Q: What does r2SCAN+rVV10 give for the etch step *GaF3 + *O + HF(g) + H2O(g) → *GaF3-F + *O-H + H2O(g) (HF splitting its H-F bond over GaF3 and O, with H2O as the proton's relay) on fluorinated β-Ga2O3(010), with 2.9 terminal F and 8.7 bridging F per nm² (1.37 nm² cell) (remark: the surface is metastable, as it has a lower form)?
A: The bond length d_Ga–F in the product for the bond formed in the reaction is 1.75 Å and the bond length d_O–H in the product for the bond formed in the reaction is 0.98 Å.